SrCaIr3O8 [R3m] by PBE+rVV10L (remark: doubtful: the average over energy may be far from the value at the Fermi level itself, and can even change the other way) => density of states within about 0.4 eV of the Fermi level 0.474 states/eV per atom